Computed values

With r²SCAN, we obtain for Zn at the coincidence interface of Ru(0001) with TiN(001) (one solute atom per 1.01 nm², matched at 16:11 surface cells, rotated by 4.3°, TiN strained by 3.1% and -0.2%) (remark: not checked against measurements; an idealized interface, with no sites tried inside the TiN) a solute binding energy at the most stable site relative to a substitutional site in bulk Ru, negative if bound of -1.12 eV.